## TiMn$_{6}$O$_{8}$ (No. 225)
r²SCAN results
shear modulus: 58 GPa
Young's modulus: 152 GPa

## RbAsS3 (Immm)
r2SCAN+rVV10 results
density: 3.05 g/cm³
energy above competing phases: 55 meV/atom
cohesive energy: 3.20 eV/atom

## Pb15NiS32 (C2), (22-1) surface, no spin
r²SCAN results
remark: may be polar
surface energy: 0.29 J/m²

## MoCu$_{3}$AsSe$_{3}$ (No. 28), (120) surface
r²SCAN results
surface energy: 0.53 J/m²

## Nb$_{2}$Hf$_{4}$KN$_{9}$ (No. 5)
revTPSS results
magnetic moment: 0.00 μB per atom

## MgSrPI (No. 156), Rb on the Sr site (Rb$_{\mathrm{Sr}}$)
the study of a defect (r2SCAN, along one configuration coordinate) results
room-temperature width of the acceptor's emission band: 0.38 eV
defect's Huang-Rhys factor: 16.5

## beta-cuprous thiocyanate (No. 160)
r²SCAN results
electron effective mass: 0.82 electron masses

## Au2InAl2Sn (Cmc21)
r²SCAN results
bulk modulus: 93 GPa

## AcGe$_{2}$ (No. 212)
r²SCAN results
density: 7.68 g/cm³
energy above competing phases: 237 meV/atom
cohesive energy: 4.23 eV/atom
states at Fermi level: 0.75 per eV per atom

## Co$_{2}$Ge$_{3}$SbO$_{12}$ (No. 35)
r2SCAN+U results
formation energy: -1.56 eV per atom

## BaMnS$_{2}$O$_{8}$ (No. 150)
r2SCAN+U results
density: 3.69 g/cm³
energy above competing phases: 18 meV/atom

## Rb2Re3N6H (P63/mcm)
r2SCAN+rVV10 results
volume: 12.7 Å³ per atom

## Mg$_{2}$Ag$_{3}$SbO$_{6}$ (No. 12)
r2SCANh results
volume: 12.8 Å³ per atom

## Mo$_{3}$CuCsO$_{10}$ (No. 62)
r2SCAN+U results
density: 4.91 g/cm³
energy above competing phases: 10 meV/atom

## CaSc4O6 (Cmcm), (130) surface
r²SCAN results
surface energy: 1.07 J/m²

## GaAcYN$_{3}$ (No. 15)
r2SCAN+rVV10 results
density: 7.81 g/cm³
energy above competing phases: 102 meV/atom
cohesive energy: 5.57 eV/atom